Computed values

According to ωB97M-V/SMD//B3LYP-D4 with no outer waters, the MoO3(O2)²⁻ ion in water solution (roughly trigonal bipyramidal, singlet, ligand bound by 2 O; ligand, in any protonation state: peroxide) has a lowest Wiberg bond order from Mo to the ligand's O of 0.49, a highest Wiberg bond order from Mo to the ligand's O of 0.57, a WBI_min(Mo–O_oxo) of 1.35 and a largest Wiberg bond order between Mo and an oxo ligand of 1.42.